1. vapor-phase ligand metathesis of InF₃ with TiCl₄ giving InClF₂ and TiCl₃F: ωB97X-D3(BJ) length of the reacting In–F bond in the first reactant 1.92 Å, MBO of the reacting In–F bond in reactant 1 0.91, In partial charge in the first reactant (Hirshfeld scheme) 0.99 e, separation between the Ti and Cl atoms of the second reactant's reacting bond 2.16 Å, Mayer bond order of the reacting Ti-Cl bond in the second reactant 1.20, q(Ti) (Hirshfeld, second reactant) 0.42 e